{"compound": "bare MgO(100)", "system": "surface Mg atom (bonded to 3 O, and to C of the adsorbate; 0.5 Å above the adsorbate-free surface's top heavy atom) beside the adsorbed product of the step AlMe3 → AlMe2* + Me*, coverage 0.71 per nm²", "method": "r²SCAN+rVV10", "remark": "the product may have lower forms", "shortest Mg–O bond [Å]": 2.09, "d_max(Mg–O) [Å]": 2.21, "magnesium–carbon bond distance to the adsorbate [Å]": 2.16}